{"formula": "bare Si(100), with buckled dimers (p(2×2))", "case": "surface Si atom (bonded to 3 Si, and to F of the adsorbate; 0.4 Å below the adsorbate-free surface's top heavy atom) beside intact adsorbed TaF5, coverage 0.85 per nm²", "xc": "r2SCAN ΔSCF on r2SCAN+rVV10 geometries", "remark": "its lab check passed, but had no case like this; partly dissociated, with a bond stretched by over 18%", "core-level Si 2p3/2 binding energy (from the vacuum level of the adsorbate-free surface, calibrated to one measured line) [eV]": 105.35, "core-level Si 2p3/2 binding-energy shift (relative to the substrate's own line) [eV]": 1.10, "initial-state part of the Si 2p3/2 shift (relative to the substrate's own line) [eV]": 0.86, "final-state (screening) part of the Si 2p3/2 shift (relative to the substrate's own line) [eV]": 0.24}
{"formula": "α-cristobalite SiO2(101) with 4.9 single silanols per nm²", "case": "Si atom (in C3H7ClSi; bonded to C and Cl, and to O of the surface) of the adsorbed product of the step O-Si(nPr)Cl2* + H → O-Si(nPr)Cl* + HCl (earlier: Si(nPr)Cl3 binds at O-H and loses Cl as HCl), coverage 0.61 per nm²", "xc": "PBEsol ΔSCF on r2SCAN+rVV10 geometries", "remark": "its lab check passed, but had no case like this; the product may have lower forms", "core-level Si 2p3/2 binding energy (from the vacuum level of the adsorbate-free surface, calibrated to one measured line) [eV]": 107.58, "core-level Si 2p3/2 binding-energy shift (relative to the substrate's own line) [eV]": -0.82}